Task: estimate the DFT-HSE06 result for a defect pair of an Y-on-Al substitution and a C-on-Al substitution in alpha-Al2O3 (most stable configuration of each charge state) (remark: the supercell may bias an open shell's anisotropy; not checked against measurements).
Answer: Fermi level above E_V at which the stable charge state changes between +1 and 0, for a hydrostatic volume change of -1.5% 4.638 eV, Fermi level above E_V at which the stable charge state changes between +1 and 0, for a hydrostatic volume change of +1.5% 4.721 eV, defect level E(+1/0) − E_v, (001) biaxial strain of -2% 4.420 eV, (+1/0) charge transition level above the VBM at -1% strain under uniaxial stress along [100], most favorable defect orientation 4.628 eV and (+1/0) charge transition level above the VBM at +1% strain under uniaxial stress along [100], most favorable defect orientation 4.683 eV

Task: estimate the DFT-HSE06 result for F on O's site next to Y on Hf's site in HfO2 (space group Pca21) (in its lowest form at each charge) (remark: not checked against measurements).
Answer: Fermi level above E_V at which the stable charge state changes between 0 and -2, for a hydrostatic volume change of -1.5% 5.689 eV, Fermi level above E_V at which the stable charge state changes between 0 and -2, for a hydrostatic volume change of +1.5% 5.599 eV, defect level E(0/-2) − E_v, (001) biaxial strain of -2% 5.586 eV, defect level E(0/-2) − E_v, (001) biaxial strain of +2% 5.629 eV, ε(0/-2) − E_VBM under [100] uniaxial stress at -1% strain 5.623 eV and ε(0/-2) − E_VBM under [100] uniaxial stress at +1% strain 5.657 eV